crystal, space group, case, functional, remark, surface energy [J/m²]
La2BiO2, Cmcm, (312) surface plane, r2SCAN, -, 0.7
Na2LiTaNb2O6, P3m1, (10-11) surface plane, r2SCAN, may be polar, 1.8
scandium dodecaboride (ScB12), Fm-3m, (211) surface plane, r2SCAN, -, 3.0
MgFe2As2, P-4m2, (113) surface, r2SCAN, may be polar, 0.7
OsIr3Al4, Im-3m, (321) surface plane, r2SCAN, -, 2.9
WBe2, I4/mmm, (101) surface plane, r2SCAN, -, 2.4
Ba2CaWO6, I4/m, (101) surface, r2SCAN+U, -, 1.2
KTeO3, I4, (101) surface, r2SCAN, perhaps lowered by a distortion, 0.4
GeAs2Te4, Cm, (010) surface, r2SCAN+rVV10, -, 0.5
ordered In0.25Ga0.75S, P3m1, (0001) surface plane, r2SCAN+rVV10, -, 0.1
Ag2CdGeTe4, I-4, (001) surface plane, r2SCAN+rVV10, may be polar, 0.5
HgZn2BeSe4, I-42m, (103) surface plane, r2SCAN+rVV10, -, 0.7
Ca3N2, C2/m, (20-1) surface, r2SCAN, -, 0.6
PbSnS2, R-3m, (10-14) surface plane, r2SCAN, -, 0.2
LiNiPO4, Cmcm, (111) surface, r2SCAN+U, -, 0.9
ordered Sn0.75Ge0.25O2, Immm, (011) surface plane, r2SCAN, -, 1.4